First-principles data

When Si2C2H3Cl5 [P-1] is calculated with r2SCAN+rVV10, the shear modulus is 5.5 GPa, the Young's modulus is 14.1 GPa, the Poisson ratio is 0.27, the density is 1.96 g/cm³, the hydrostatic bulk modulus is 10.0 GPa and the universal anisotropy index is 3.4.